DFT results

fragmentation of adsorbed SiH3SiH2SiH2 into SiH3SiH2 and SiH2 adspecies on Si-terminated Mo5Si3(110); r²SCAN+rVV10//rev-vdW-DF2 (remark: not checked against measurements; a bond is so stretched that an adsorbate may be little more than its pieces); reaction energy with each species adsorbed separately: -0.34 eV